First-principles data

tetragonal Ga2NiRhBa (I-4m2) was studied in DFT-r2SCAN, where its theoretical energy band gap equals 0.00 eV.

Within DFT-HSE06, triclinic RbAsCl3F (P1) is found to have a theoretical energy band gap of 4.67 eV.

tetragonal Ta2W2Si7Ge (I4mm) was studied in AM05, where its theoretical energy band gap equals 0.00 eV.

orthorhombic ZnHg2MgTe4 (Pmm2) (with the lattice vectors of CdHg2ZnTe4) was studied in GW (G0W0 from r2SCAN), where its theoretical energy band gap equals 1.16 eV.

Within DFT-HSE06, wolframite-type InVO4 (P2/c) is found to have a theoretical energy band gap of 3.04 eV.

monoclinic Li3H3ICl2Br3 (Cm) was studied in RS-DDH, where its theoretical energy band gap equals 7.08 eV.

orthorhombic Al2BAs2Sb (Imm2) was studied in DFT-PBEsol, where its theoretical energy band gap equals 0.73 eV.

tetragonal Cd2NiCo (P4/mmm) was studied in OFR2, where its theoretical energy band gap equals 0.00 eV.